First-principles data

- Pb2HfRuO6 (space group I4/m): MACE-MPA-0 (machine-learned potential) volume per atom 13.5 Å3/atom
- YAlCO (11-20) (space group P6_3mc), t_film = 8.6 Å: HSE06 surface energy σ 1.76 J m⁻²
- Ti2ZnSn (100) (space group I4/mmm), t_film = 6.0 Å: PBEsol surface energy σ 1.56 J m⁻²
- Zr2ScIr6Co3 (space group C2/m): PET-OMat-S (machine-learned potential) θ_D from the mean sound velocity 377.9 K
- ordered Mg0.25Hg0.75S0.75Se0.25 (11-20) (space group R3m), t_film = 4.2 Å: r2SCAN ionization energy 5.92 eV
- Ti2Cr2C3 (space group C2/m): r2SCAN unit-cell parameter a 10.12 Å, b-axis length 2.970 Å, unit-cell edge length c 5.085 Å, crystal density 5.384 g/cc, mean nearest-neighbour (NN) spacing 1.986 Å, interaxial angle β in the conventional cell 108.0 deg
- Fe2Ni5 (space group C2/c): PBEsol v_L (polycrystal) 6.149 km s⁻¹, transverse sound velocity v_t of the polycrystalline aggregate 3.195 km s⁻¹, θ_D from the mean sound velocity 484.1 K
- PtCu4 (001) (space group I4/m), t_film = 7.4 Å: HSE06 average DOS within approximately ±0.2 eV of the Fermi level 0.222 states/eV per atom
- BaGd2PdO5 (space group P4/mbm), Ca substituting for Ba, 1 in 4: DD-RSH-CAM calculated largest energy gap near the Fermi level 5.189 eV, calculated E_gap (HOMO-LUMO) 5.189 eV, total spin magnetic moment of the cell 56 Bohr magnetons, maximum local spin moment 6.975 Bohr magnetons
- Na2PdO3 (space group C2/m): HSE06 calculated largest energy gap near the Fermi level 2.746 eV, calculated E_gap (HOMO-LUMO) 2.746 eV
- BaIr (space group P6_3/mmc), Pd_Ir defect (site 1 of 2), 1 out of 16: optB88-vdW average DOS within approximately ±0.4 eV of the Fermi level 1.026 states/eV per atom
- ordered Mg0.25Zn0.75S0.75Se0.25 (11-20) (space group P3m1), t_film = 9.7 Å: HSE06 mean nearest-neighbour (NN) spacing 2.333 Å, distance between the top and bottom atomic planes of the slab 8.384 Å, minimum interatomic distance 2.249 Å
- VNbO4 (space group C2/c), neutral O vacancy (3-fold site), 24-atom cell: HSE06 calculated largest energy gap near the Fermi level 1.370 eV, calculated E_gap (HOMO-LUMO) 1.370 eV, total spin magnetic moment of the cell 8 Bohr magnetons, maximum local spin moment 2.037 Bohr magnetons
- Ti2MoAu (space group Fm-3m): HISS average DOS within approximately ±0.2 eV of the Fermi level 0.718 states/eV per atom, average Fermi velocity 3.898 10⁵ m/s
- Sn4GeSiC2 (space group Pm): r2SCAN formation energy from the elements 0.62 eV atom⁻¹
- Ti6SnSb2, (10-10)-cut slab, ~12 Å thick, indexed on the ordered crystal's axes: PBEsol+DMFT maximum PM-phase persistent d-shell moment 0.753 Bohr magnetons, max. d-shell μ_inst 1.780 Bohr magnetons, mass enhancement m*/m 1.594
- NaAgZnSnS4 (space group I-4): MACE-MPA-0+D3(BJ) (machine-learned potential) bulk elastic modulus 50 GPa
- FeCo3Ni8 (10-10) (space group P-31m), t_film = 3.7 Å: PBEsol average DOS within approximately ±0.2 eV of the Fermi level 1.517 states/eV per atom, spin polarization ratio near the Fermi energy -78.45 %, maximum local spin moment 2.765 Bohr magnetons
- Hf3TaSe8 (space group P2/m), two-dimensional structure, N = 2 layers: MS-B86bl E_vac − E_F 4.93 eV
- BaCa2Mg (110) (space group P4mm), t_film = 11.6 Å: PBEsol E_vac − E_F 2.70 eV
- ordered Ga0.25Al0.75As0.75Sb0.25 (space group Amm2): PBEsol G_H 36.33 GPa, VRH-averaged elastic modulus E 91.80 GPa, Poisson's ratio (Hill) 0.264, Vickers hardness predicted by an empirical model 5.485 GPa
- K5AuCl4 (space group C2/m), Sr_K defect (next to 6 Cl), 1 out of 25: PBEsol+D3 (remark: doubtful) total spin magnetic moment of the cell 0.499 Bohr magnetons, maximum local spin moment 0.038 Bohr magnetons
- PdCo2NiGe2 (space group P3m1), Fe substituting for Ni, 1 in 6: optB88-vdW average DOS within approximately ±0.4 eV of the Fermi level 0.802 states/eV per atom, spin polarization ratio near the Fermi energy -12.39 %, maximum local spin moment 0.795 Bohr magnetons
- Sr2TaNbO6 (space group Fm-3m): r2SCAN volume per atom 13.2 Å3/atom